r²SCAN+D3(BJ) gives CrRuTe in Cmcm, No. 63 (at 4 GPa) a computed E_gap of 0.00 eV.

GLLB-SC gives Pb2SiO4 in Pnma, No. 62 (at 7.5 GPa) a computed E_gap of 5.08 eV.